Calculated properties

## intermetallic NbW in Fd-3m
DFT-r2SCAN results
elastic stiffness coefficient c44: 55.44 GPa
polycrystalline Poisson's ratio ν (Hill average): 0.364
polycrystalline P-wave velocity: 5.007 km/s
polycrystalline shear wave velocity: 2.312 km/s
Debye temperature (elastic): 302.9 K

## CuAu-ordered InCuS2, biaxial ε_∥ = +2%, (100) plane
TPSSh results
theoretical lowest direct bandgap: 0.665 eV
E_strained − E_unstrained: 5.377 meV atom⁻¹
average in-plane stress (tensile positive): 2.369 GPa
observed: unstrained InCuS2 (chalcopyrite, I-42d): band gap = 1.53 eV

## Ti3VC2N2 in P4/mmm
SevenNet-0 (machine-learned potential) results
elastic stiffness coefficient c44: 116.7 GPa
polycrystalline Poisson's ratio ν (Hill average): 0.289
polycrystalline P-wave velocity: 9.629 km/s
polycrystalline shear wave velocity: 5.243 km/s
Debye temperature (elastic): 819.3 K

## BeSrPH in P3m1
DFT-PBEsol results
effective mass of electrons: 0.79 m₀

## Cd4PbSeTe4 in I4/mmm
DFT-r2SCAN results
remark: without LO-TO splitting
ω_max(Γ): 125 cm^-1

## Sr2BrCl3 in P-4m2
DFT (LDA) results
remark: doubtful
effective mass of electrons: 0.65 m₀

## Sn2Si3 (tin silicide) in Imm2, under 6 GPa pressure
DFT-r2SCAN results
mean atomic volume: 23.7 A^3/atom

## AlB5P5As in Pm, +2% [010] uniaxial strain
HISS results
theoretical energy band gap: 1.04 eV

## intermetallic VNi8 in I4/mmm
DFT-PBEsol results
remark: without LO-TO splitting
ω_max(Γ): 290 cm^-1

## Heusler SnCo2Nb
HISS results
lowest zone-centre optic mode frequency (negative when imaginary): 158.5 cm^-1

## Rb2SeBr4 in I4/mmm
SG4 results
compression modulus: 8 GPa

## Al3GaAsSb3 in R3m, -3% [1-100] uniaxial strain
DFT-r2SCAN results
E_strained − E_unstrained: 7.282 meV atom⁻¹
applied uniaxial stress (σ > 0 for tension): -2.790 GPa

## intermetallic HfZr2Ru3 in P4/mmm, -4.5% strain along [001], no Poisson relaxation
DFT-PBEsol results
remark: without LO-TO splitting
ω_max(Γ): 284 cm^-1

## intermetallic LaAg2 in I4/mmm
DFT-r2SCAN results
mass density: 8.166 g cm⁻³
mean NN distance: 3.053 angstrom
a-axis length: 3.799 angstrom
unit-cell edge length c: 9.991 angstrom
average La-site bond length (10 nearest neighbors): 3.234 angstrom

## B8 MgTe, under biaxial strain of +1.5% in the (0001) plane, other dimensions fixed
AM05 results
E_strained − E_unstrained: 4.042 meV atom⁻¹
average in-plane stress (tensile positive): 1.633 GPa

## MoNbAl2 in P4/mmm, on the lattice of TiNbAl2
DFT-PBEsol results
c-axis resistivity–mean free path product: 9.618 10⁻¹⁶ Ω m²

## GaAl2N3 (gallium aluminum nitride) in Imm2, +0.75% [001] uniaxial strain
MACE-MPA-0 (machine-learned potential) results
E_strained − E_unstrained: 0.321 meV atom⁻¹
applied uniaxial stress (σ > 0 for tension): 1.255 GPa

## YNbSe4 (yttrium niobium selenide) in C2/c, biaxial ε_∥ = -2%, (010) plane
DFT-PBEsol results
lowest zone-centre optic mode frequency (negative when imaginary): 36.11 cm^-1

## In3Lu6PN2 in C2/m
PET-OMat-S (machine-learned potential) results
lowest zone-centre optic mode frequency (negative when imaginary): 61.48 cm^-1

## Cd2ZnSeTe2 in P3m1
DFT-PBEsol results
effective mass of electrons: 0.06 m₀

## Pt2Sr2Si5Ge in Amm2
DFT-r2SCAN results
mass density: 6.854 g cm⁻³
mean NN distance: 2.598 angstrom
a-axis length: 6.149 angstrom
b-axis lattice constant: 6.141 angstrom
unit-cell edge length c: 9.989 angstrom
mean interatomic distance between germanium and its 4 nearest neighbouring atoms: 2.618 angstrom

## Pb2BiNbO6 (lead bismuth niobium oxide) in C2/m
MACE-MPA-0 (machine-learned potential) results
lowest zone-centre optic mode frequency (negative when imaginary): -45.14 cm^-1

## intermetallic NbSn2 in I4/mcm
DFT-r2SCAN results
remark: doubtful
c-axis resistivity–mean free path product: 12.03 10⁻¹⁶ Ω m²

## Ba4PBiO in I4mm
DFT-PBEsol results
lowest zone-centre optic mode frequency (negative when imaginary): 26.93 cm^-1